Calculated properties

Q: What does r²SCAN+rVV10 give for BaSrMgSb2 (Cmc21)?
A: The nearest neighbours (Mg–Sb) is 2.87 Å, the nearest neighbours (Sr–Sb) is 3.27 Å and the nearest neighbours (Ba–Sb) is 3.50 Å.

Q: What does r²SCAN+rVV10 give for Tl3Pu3HfTe8 (R-3m, no. 166)?
A: The nearest neighbours (Hf–Te) is 2.92 Å, the nearest neighbours (Pu–Te) is 3.12 Å and the nearest neighbours (Tl–Te) is 3.41 Å.

Q: What does r2SCAN meta-GGA give for V3Ru4Si (R-3m)?
A: The nearest neighbours (Ru–Si) is 2.50 Å and the nearest neighbours (V–Ru) is 2.52 Å.

Task: estimate the r2SCAN meta-GGA result for CaMoON2 (P1, no. 1).
Answer: nearest neighbours (Mo–N) 1.73 Å, nearest neighbours (Mo–O) 1.89 Å and nearest neighbours (Ca–O) 2.30 Å

Q: What does r²SCAN+U give for AgCuF3 (Pbam, no. 55)?
A: The nearest neighbours (Cu–F) is 1.89 Å and the nearest neighbours (Ag–F) is 2.45 Å.

Q: What does r2SCAN meta-GGA give for Mg3Pt2Zn4 (P-3m1, no. 164)?
A: The nearest neighbours (Mg–Zn) is 2.64 Å and the nearest neighbours (Pt–Zn) is 2.67 Å.

Task: estimate the r2SCAN meta-GGA result for Ca8Mg2Cu (C2/m, no. 12).
Answer: nearest neighbours (Ca–Cu) 2.88 Å and nearest neighbours (Ca–Mg) 3.37 Å

Q: What does r2SCAN meta-GGA give for Li2Ge4O9 (Pca21, no. 29)?
A: The nearest neighbours (Ge–O) is 1.73 Å and the nearest neighbours (Li–O) is 1.89 Å.